Simulation summary

NPdTi3 in I4/mcm, #140 by r2SCAN -> nearest-neighbour bond length d(Ti–N) 2.06 Å, nearest-neighbour bond length d(Ti–Pd) 2.68 Å
Ba2CaMg in P4/mmm by r2SCAN -> nearest-neighbour bond length d(Ba–Mg) 3.75 Å, nearest-neighbour bond length d(Ba–Ca) 4.25 Å
Cr2KO8Tl in P-3, #147 by r2SCAN -> nearest-neighbour bond length d(Cr–O) 1.60 Å, nearest-neighbour bond length d(Tl–O) 2.22 Å, nearest-neighbour bond length d(K–O) 3.02 Å
FMnNa2O4P in P21/c, #14 by r2SCAN+U -> nearest-neighbour bond length d(P–O) 1.54 Å, nearest-neighbour bond length d(Mn–O) 2.13 Å, nearest-neighbour bond length d(Mn–F) 2.15 Å, nearest-neighbour bond length d(Na–F) 2.25 Å